Task: estimate the HSE result for In₂Rb₂Se₃S (Pm).
Answer: average electron effective mass 0.17 mₑ

Task: estimate the HSE result for a neutral In-on-La antisite in La2Pt3Zn4In (P-4m2) (30-atom cell, from the pure elements) (remark: doubtful: it includes the strain energy of another functional's geometry).
Answer: E_form 2.27 eV

Task: estimate the vdW-DF result for Sn substituting for Ge (site 2 of 5) in Ge5Si (P21) (1 in 20) (remark: doubtful: it includes the strain energy of another functional's geometry).
Answer: energy of substitution 0.31 eV

Q: What does v2-sregTM give for a (11-20) film of Ti-Au-Al compound TiAuAl (about 11 Å thick)?
A: The mean density of states in a window of roughly ±0.2 eV centred on E_F is 1.036 states/eV per atom.

Task: estimate the MACE-MPA-0 (machine-learned potential) result for TaYSrBaO₆ (I-4) (remark: doubtful: the cell and its end members may not have kept one structure).
Answer: ΔH_mix relative to Ba₂YTaO₆ (I4/m) and Sr₂YTaO₆ (I4/m) 5.690 meV atom⁻¹

Q: What does SevenNet-l3i5 (machine-learned potential) give for RbLi₂BiCl₆ (rubidium lithium bismuth chloride) (R-3)?
A: The ΔE_f is -1.58 eV atom⁻¹.

Q: What does GGA-PBEsol give for La₅SnTe₄ (lanthanum tin telluride) (I4/m)?
A: The mean density of states in a window of roughly ±0.2 eV centred on E_F is 0.571 states/eV per atom, the Hill shear modulus is 28.43 GPa, the Young's modulus (Voigt–Reuss–Hill average) is 73.52 GPa, the C11 is 131.8 GPa, the C12 is 32.51 GPa and the C13 is 11.60 GPa.

Task: estimate the r2SCAN-L result for G-phase Al₁₂Mn.
Answer: mean density of states in a window of roughly ±0.4 eV centred on E_F 0.299 states/eV per atom

Q: What does GGA-PBEsol give for monoclinic Mo₂ZrO₈ (C2/c)?
A: The ΔE_f is -2.40 eV atom⁻¹.

Q: What does vdW-DF-C09 give for a Sn_Pt center in PtSi₂ (platinum silicide) (Pnnm) (1 in 8)?
A: The mean density of states in a window of roughly ±0.4 eV centred on E_F is 0.281 states/eV per atom.

Q: What does r²SCAN give for the (010) surface of Y6Bi3TeSe2 (C2/m) (12.8 Å film)?
A: The mean density of states in a window of roughly ±0.2 eV centred on E_F is 0.501 states/eV per atom.

Task: estimate the r²SCAN result for Yb₂La₂Se₅S (Cm).
Answer: Hill shear modulus 30.17 GPa, Young's modulus (Voigt–Reuss–Hill average) 78.97 GPa, ΔH_mix relative to LaYbS₃ (Cmcm) and LaYbSe₃ (Cmcm) 13.46 meV atom⁻¹, ν (Hill average) 0.309, polycrystalline longitudinal elastic wave velocity v_l 4.057 km/s and transverse sound velocity v_t of the polycrystalline aggregate 2.134 km/s

Q: What does rMS-RPBEl give for a Pb_Al center (next to 6 Al and 6 Mn) in Mn-Al compound MnAl₂ (Cmcm) (1 in 24) (remark: not the ground state)?
A: The mean density of states in a window of roughly ±0.4 eV centred on E_F is 0.467 states/eV per atom, the spin polarisation near the Fermi level is -30.61 %, the cell spin magnetic moment is 25.34 Bohr magnetons and the largest atomic spin magnetic moment is 2.476 Bohr magnetons.

Task: estimate the r2SCAN+D3(BJ)-ATM result for the (11-20) face of Mg-La-Sc-Pd compound MgLaSc₂Pd₄ (R-3m) (6.8 Å film) (remark: doubtful: it includes the strain energy of another functional's geometry).
Answer: γ_surf 1.38 J/m²

Task: estimate the SCAN result for BaIrPtS₆ (barium iridium platinum sulfide) (P312).
Answer: mean density of states in a window of roughly ±0.4 eV centred on E_F 0.768 states/eV per atom

Task: estimate the r²SCAN result for a Mg_Au center in Rb-Au-Bi compound Rb₂AuBi (Cmcm) (12.5% Mg).
Answer: unit-cell parameter a 11.22 angstrom, cell parameter along the b axis 8.201 angstrom, c 6.961 angstrom, mean distance between the dopant and its 2 nearest neighbours 2.820 angstrom and volume change per atom 0.654 %

Q: What does r2SCAN+rVV10 give for Mo₄W₄SeSTe₁₄ (P1)?
A: The average electron effective mass is 0.64 mₑ.

Q: What does HSE give for a P_C center in La₅Pb₃C (lanthanum lead carbide) (P6₃/mcm) (1 in 4)?
A: The mean density of states in a window of roughly ±0.4 eV centred on E_F is 0.583 states/eV per atom.

Task: estimate the GGA-PBEsol result for Ti₃AlO (titanium aluminum oxide) (Cmcm).
Answer: mean density of states in a window of roughly ±0.2 eV centred on E_F 0.578 states/eV per atom, Hill shear modulus 86.13 GPa, Young's modulus (Voigt–Reuss–Hill average) 217.6 GPa, ν (Hill average) 0.263, polycrystalline longitudinal elastic wave velocity v_l 7.630 km/s and transverse sound velocity v_t of the polycrystalline aggregate 4.326 km/s

Q: What does r²SCAN give for the (001) face of FrVTe₂ (francium vanadium telluride) (C2/c) (5.6 Å film)?
A: The largest atomic spin magnetic moment is 2.190 Bohr magnetons.

Task: estimate the vdW-DF3-opt1 result for the (010) face of Mg-Rh compound Mg₂Rh (Cmcm) (13.6 Å film).
Answer: mean density of states in a window of roughly ±0.2 eV centred on E_F 0.310 states/eV per atom

Q: What does HSE give for the (100) surface of Al2O3 (Cmc21) (14.6 Å film)?
A: The ionisation energy is 9.83 eV.

Task: estimate the r²SCAN result for a neutral Cᵢ center in Ni₆In₂BiSb (nickel indium bismuth antimonide) (P-6m2) (30-atom cell).
Answer: mean density of states in a window of roughly ±0.4 eV centred on E_F 0.533 states/eV per atom

Q: What does GGA-PBEsol give for KInO₂ (potassium indium oxide) (P6₃/mmc)?
A: The C33 is 164.8 GPa, the C44 is 37.36 GPa, the ν (Hill average) is 0.279, the polycrystalline longitudinal elastic wave velocity v_l is 5.482 km/s, the transverse sound velocity v_t of the polycrystalline aggregate is 3.038 km/s and the Debye temperature derived from elastic moduli is 414.4 K.

Q: What does SG4 give for a Se_P center in Sc₆P₂Te₃S (P-1) (1 in 6)?
A: The mean density of states in a window of roughly ±0.4 eV centred on E_F is 0.443 states/eV per atom.

Q: What does HSE give for Sn₄Ge₄SeS₇ (P1)?
A: The calculated E_gap is 1.46 eV.

Q: What does SevenNet-l3i5 (machine-learned potential) give for the Au-Ni-Bi compound AuNiBi₂ (P-3m1)?
A: The ΔE_f is -0.06 eV atom⁻¹.

Task: estimate the HSE result for the (010) surface of Ba4Ag2O (P21/m) (11.7 Å film).
Answer: mean density of states in a window of roughly ±0.2 eV centred on E_F 0.592 states/eV per atom

Q: What does r²SCAN give for a neutral Te_Ag center in RbAg₃Te₂ (rubidium silver telluride) (P-3m1) (36-atom cell)?
A: The mean outward displacement of first-shell atoms from the defect site is 0.155 angstrom and the maximum host-atom displacement Δr_max is 0.447 angstrom.

Task: estimate the MS-B86bl result for the (100) Ga₄InP₄Sb surface (Imm2) (7.9 Å film) (remark: doubtful: it includes the strain energy of another functional's geometry).
Answer: γ_surf 0.52 J/m²

Q: What does PBEsol+D3 give for the (100) face of AgHg₂AlSe₄ (silver mercury aluminum selenide) (I-42m) (6.0 Å film) (remark: doubtful: it includes the strain energy of another functional's geometry)?
A: The γ_surf is 0.62 J/m².

Task: estimate the HSEsol result for the (001) face of Y-Ni-Al compound YNiAl₃ (Pnma) (10.6 Å film).
Answer: mean density of states in a window of roughly ±0.2 eV centred on E_F 0.370 states/eV per atom